First-principles data

| formula | system | method | remark | result |
|---|---|---|---|---|
| an O vacancy near the interface of HfSiO4 on Si(001) | 2.7 Å into the amorphous HfSiO4 from interface 1, the upper (001) face of Si against HfSiO4, at a site bonded to 2 Hf + 1 Si | HISS | one site in one model; a metastable level in HSE06; includes a wider rearrangement of the stack; not converged with the cell's size; a lower structure may be missing; the same calculation in HSE06 missed its lab check | thermodynamic charge-state transition energy (+2/+1) from the top of the silicon valence band 1.30 eV |
| a regular Si-Si bond with added Cl near the interface of nitrided SiO2 on Si(001) | 1.2 Å into the Si from interface 1 | TASK | one site in one model; a metastable level in HSE06; the defect moves or rebonds away from this site; the same calculation in HSE06 missed its lab check | thermodynamic charge-state transition energy (+1/0) from the top of the silicon valence band 0.25 eV |